Calculated properties

hydroxylated m-HfO$_{2}$ (($\bar{1}$11)) with surface densities of 2.3 terminal OH, 2.3 bridging OH and 2.3 H$_{2}$O per nm², reaction O-H* + ZrCp(NMe2)3 → O-Zr(C5H5)(NMe2)2* + HNMe2 (first ligand exchange), 1.31 nm² cell by r2SCAN+rVV10 (remark: this method missed its lab check on barriers) → activation energy from the adsorbed state 0.20 eV, transition state energy with respect to the isolated reactants -0.91 eV, E$_{b}$,rev referenced to the adsorbed products 0.40 eV
amorphous gallium zinc oxide with an atomic Ga:Zn ratio of 1:1, O atom (bonded to 2 Ga and 2 Zn; to 2 Ga and 1 Zn without the defect; 3.46 Å from the defect) at an O vacancy holding one H (charge -1; as H on metal; the missing O was bonded to 2 Ga and 1 Zn; nearest metals Zn at 1.7 Å, Ga at 1.7 Å, Ga at 2.1 Å, Zn at 3.4 Å and Ga at 3.5 Å) by DFT-r2SCAN (remark: such values missed their lab check; a learned potential made the glass; metals trap two of the electrons; the sign means little, as η is near 1) → C_Q(¹⁷O) -2.59 MHz, η$_{Q}$ 0.91
amorphous gallium zinc oxide with an atomic Ga:Zn ratio of 1:2, O atom (bonded to 1 Ga and 3 Zn at 1.85 to 2.10 Å) (the 3rd highest in coupling of 3 such), defect-free, quenched sample 7 by LAK on r2SCAN geometries (remark: such values missed their lab check; a learned potential made the glass) → C_Q(¹⁷O) -3.38 MHz
Mg and Ti co-doped wurtzite Al$_{0.75}$Sc$_{0.25}$N (8.33% and 8.33% of cation sites, respectively), stress-free, one quasi-random Al28Sc12Ti4Mg4N48 cell, lowest unconstrained path found for polarization reversal in 48 formula units by DFT-PBEsol (remark: not checked against measurements) → energy barrier for polarization reversal 25.4 meV per formula unit
gaseous OsOCl, name: chlorooxoosmium by G0W0@ωB97X-D3(BJ)//ωB97X-D3(BJ) (remark: not checked against measurements) → IE of occupied level 1, numbered from the top with degenerate levels merged 9.0 eV, IE of occupied level 2, numbered from the top with degenerate levels merged 9.2 eV, IE of occupied level 3, numbered from the top with degenerate levels merged 9.3 eV, IE of occupied level 4, numbered from the top with degenerate levels merged 9.7 eV, IE of occupied level 5, numbered from the top with degenerate levels merged 10.1 eV, IE of occupied level 6, numbered from the top with degenerate levels merged 12.8 eV
vacuum-separated ZrO$_{2}$ ($\bar{1}$11) slab containing 6 cation layers and constructed from the monoclinic structure (space group P21/c), with 2 H2O taken up on each face, doped with 1 Ti for Zr per 44 Å² cell, dopants in the outermost cation layer by r2SCAN on r2SCAN+rVV10 geometries (remark: the same calculation in r2SCAN+rVV10 missed its lab check) → Ti segregation energy relative to the film centre (negative if favourable) -0.186 eV per Ti
breakup of surface-bound Mo(C$_{6}$H$_{6}$)$_{2}$ into adsorbed Mo(C$_{6}$H$_{6}$) and C$_{6}$H$_{6}$ fragments on the (321) face of molybdenum already carrying 10.8 NH per square nanometer, 1.67 nm² cell by harmonic transition-state theory on r2SCAN+rVV10//rev-vdW-DF2 (remark: the same calculation in rev-vdW-DF2 missed its lab check on clean surfaces' barriers; a lower path may have been missed; may be too fast, as any rise to the separated fragments isn't counted) → log10 of the reactive sticking coefficient at 300 °C, neglecting site blocking by the layer -8.1
reaction H$_{2}$* + F* → HF* + H* on Al/Rh-terminated RhAl(110) precovered with 9.9 F per nm², 1.01 nm² cell by harmonic transition-state theory on r2SCAN+rVV10//rev-vdW-DF2 (remark: the same calculation in rev-vdW-DF2 missed its lab check on clean surfaces' barriers; the surface itself rearranges; the layer rearranges into a lower form than its reference; the layer has a lower arrangement that the search missed; the barrier may be too high, as the path starts above the reactants' lowest state; the search may have missed a lower arrangement of the layer; may include a further rebuilding of the surface; only an estimate, as no saddle converged) → log10 of the reverse reaction rate per site in s⁻¹ at unit coverages and 300 °C 4.9
C$_{2}$H$_{2}$ adsorbed on Al-terminated D023-ZrAl$_{3}$(110) by detailed balance with unit sticking on r2SCAN+rVV10//rev-vdW-DF2 (remark: the same calculation in rev-vdW-DF2 missed its lab check on binding energies) → log10 k$_{des}$ (s⁻¹) at 200 °C -12.0, log10 k$_{des}$ (s⁻¹) at 300 °C -6.9, log10 k$_{des}$ (s⁻¹) at 400 °C -3.3
beta-Ga2O3 (C2/m), S on O's site next to Zn on Ga's site, charge 0, spin 1/2, on the Ga site with 4 O at a mean 1.84 Å and the O site with 3 Ga at a mean 1.91 Å, about Cs symmetry, nucleus: Ga with 5 O at 1.94 to 2.12 Å and 1 S at 2.32 Å, 2.32 Å from the atom with the most spin, mean of 2 alike by PBEsol on HSE06 geometries (remark: this charge is never the stable one) → Voronoi atomic spin population ρ -0.001 electrons
gaseous Co(OH)(CO)2 by PBE0-D3(BJ)//ωB97X-D3(BJ) (remark: the singlet is spin-contaminated, so the true gap may be twice this) → S–T gap (E$_{singlet}$ − E$_{triplet}$) 36.6 kJ mol⁻¹
initially bare Si(100), with buckled dimers (p(2×2)), after adding 13.5 Cl per nm², one impact of a neutral 25 eV Ar atom, incident along the normal, on a line that passes 1.76 Å from Cl 2.7 Å below the top and 1.50 Å from Si 7.7 Å below the top, slab at 0 K, depths below the host's highest atom, negative above it by r2SCAN molecular dynamics (remark: one trajectory, not a mean) → r(projectile–nearest atom) at t = 38.3 fs 2.37 angstrom, r(projectile–nearest atom) at t = 44.9 fs 2.06 angstrom, r(projectile–nearest atom) at t = 108.5 fs 1.91 angstrom, r(projectile–nearest atom) at t = 257.7 fs 2.57 angstrom, r(projectile–nearest atom) at t = 452.7 fs 2.69 angstrom, r(projectile–nearest atom) at t = 725.7 fs 4.02 angstrom
unfunctionalized RuAl(110), ordered monolayer of the thiol C11H24S (R-SH → RS* + ½ H2, R = undecyl), 3.99 molecules per nm², 1 per cell by r2SCAN+rVV10 on rev-vdW-DF2 geometries (remark: this kind of calculation missed its lab check; r2SCAN+rVV10's magnetism here may be an artefact; such changes were mostly too negative) → work function change upon coating -1.21 eV
(01$\bar{1}$2) InF$_{3}$ surface, reaction In* + NMe3(g) → In(NMe3)* at a top In atom (originally bonded to 6 F), 1.17 nm² cell by RPBE//r2SCAN+rVV10 (remark: not checked against measurements; a state may be metastable) → ΔE$_{rxn}$ for the ligand-uptake step -0.25 eV
zinc-blende GaAs, Zn$_{\mathrm{Ga}}$–Ga$_{\mathrm{As}}$ pair, charge 0, spin 1/2, about Cs symmetry, nucleus: As with 4 Ga at 2.45 to 2.46 Å, 8.03 Å from the atom with the most spin, mean of 2 alike by PBEsol on HSE06 geometries (remark: probably depends on the cell's size) → Voronoi atomic spin population ρ 0.022 electrons
amorphous phase of In-Ga-Zn-O with 3:2:1 cation stoichiometry, O atom (bonded to 2 In and 2 Zn; to 3 In and 2 Zn without the defect; 2.54 Å from the defect) at an O vacancy holding one H (charge +1; as H on metal; the missing O was bonded to 1 In, 1 Ga and 1 Zn; nearest metals Ga at 1.8 Å, Zn at 1.9 Å, In at 2.3 Å, Ga at 3.2 Å and Ga at 3.5 Å) by DFT-r2SCAN (remark: such values missed their lab check; a learned potential made the glass) → C_Q(¹⁷O) -1.58 MHz, η$_{Q}$ 0.72
amorphous Si2N2O with 1.7 NH2, 3.4 OH and 3.4 NH per nm², etch step (*NH)(*O)SiF2 + HF(g) → (*O)SiF3···*NH2 (HF adding across the Si-N back bond, with a neighbouring group of the surface as the proton's relay; once the site has reacted with 1 HF), at the Si that starts bonded to F at 1.58, F at 1.60, O at 1.62 and N at 1.68 Å, 1.18 nm² cell by HSE06-D3(BJ)//r2SCAN+rVV10 (remark: one patch of a glass that a learned potential made; one site of one small amorphous model; the surface is metastable, as it has a lower form) → calculated thin-slab energy gap before the reaction step, taking surface states into account 5.14 eV, slab valence band maximum (VBM) including surface states, relative to vacuum, before reaction -6.16 eV, slab LUMO energy vs. vacuum before the reaction step -1.03 eV
aqueous-phase oxidation of Cd(OH)(H$_{2}$O)$_{2}$-SeH (a model cluster for CdSe) with H$_{2}$O$_{2}$ at the Cd-Se bond, 3 further explicit waters, etchant at 1 mol/L, an alternative to the lowest path found, multistep oxidation by ωB97M-V/C-PCM//B3LYP-D4 (remark: this method missed its lab check; the vibrations don't confirm a saddle; probably too high, as this functional overestimates saddles with a long O-O bond; the metal has fewer neighbors than in many solids, so may react far more easily than its film; the metal may hold too few waters; ωB97M-V's barriers on metals are below measured ones) → Gibbs free energy barrier at 25 °C (largest rise from the reactants or any preceding minimum) 125.2 kJ mol⁻¹
[Pb(C$_{4}$H$_{5}$O$_{6}$)(H$_{2}$O)$_{4}$]⁺(aq) ⇌ [Pb(C$_{4}$H$_{4}$O$_{6}$)(H$_{2}$O)](aq) + 3 H$_{2}$O + H⁺(aq), ligand, in any protonation state: L-tartrate by r2SCAN-D4/SMD//B3LYP-D4 with no outer waters and a literature proton hydration energy (remark: the same calculation in ωB97M-V/SMD missed its lab check; the method's mean absolute error on like measurements is 4.0 log units) → −log₁₀ K$_{a}$ (T = 25 °C) -0.7
product complex of the gas-phase protolysis Cu(P(CH3)3)Cp + HCl → Cu(P(CH3)3)Cl + CpH, singlet by ωB97M-V//ωB97X-D3(BJ) (remark: not checked against measurements) → enthalpy relative to the separated reactants at 298 K -87.7 kJ mol⁻¹
rutile (TiO$_{2}$), Tc$_{\mathrm{Ti}}$ center, charge -1, spin 1, about D2h symmetry, nucleus: Ti with 6 O at 1.92 to 1.98 Å, 3.6 Å from the atom with the most spin, mean of 4 alike by DD-PBE0 on HSE06 geometries (remark: hardly checked against measurements for such a metal; the orbital term is left out, and may be large) → ⁴⁷Ti anisotropic hyperfine coupling b (A∥ = a + 2b) 0.10 MHz
ZnTe (F$\bar{4}$3m), Si$_{\mathrm{Te}}$ center, charge -2, no free-carrier scattering, 1e20 defects/cm³ by HSE06 (partly with r2SCAN force constants) + T-matrix and Boltzmann transport (remark: the same calculation in r2SCAN missed its lab check on dopants that give free carriers; the defect's scattering is probably a little low; the change in the bonds probably reaches beyond the atoms calculated) → k$_{L}$ (T = 200 K) 19.5 W m-1 K-1, k$_{L}$ (T = 400 K) 10.1 W m-1 K-1, k$_{L}$ (T = 600 K) 6.50 W m-1 K-1
amorphous phase of In-Ga-Zn-O with 5:1:3 cation stoichiometry, In atom (bonded to 6 O; 2.06 Å from the defect) at an O vacancy (charge +2; the missing O was bonded to 2 In and 2 Zn; nearest metals In at 2.1 Å, Zn at 2.2 Å, In at 2.6 Å, Zn at 2.8 Å and In at 3.4 Å) by DFT-r2SCAN (remark: not checked against measurements; a learned potential made the glass; without the cell's charged background, about 0.2 eV higher per unit of positive charge; with the core hole its sign may differ) → In 1s XPS binding energy shift (initial-state approximation) referenced to the mean of all In sites in the defect-free film 0.48 eV, In 1s binding energy shift in the initial-state approximation, relative to the same atom without the defect 0.52 eV
amorphous In-Zn oxide (In:Zn = 5:1), O atom (bonded to 1 In and 3 Zn; 2.51 Å from the defect) at an O vacancy holding two H (charge 0; as two H on metals; the missing O was bonded to 2 In and 1 Zn; nearest metals Zn at 2.0 Å, In at 2.2 Å, In at 2.5 Å, Zn at 2.7 Å and In at 3.5 Å) by DFT-r2SCAN (remark: such values missed their lab check; a learned potential made the glass; includes a lasting rearrangement of the glass) → C_Q(¹⁷O) 1.10 MHz, η$_{Q}$ 0.60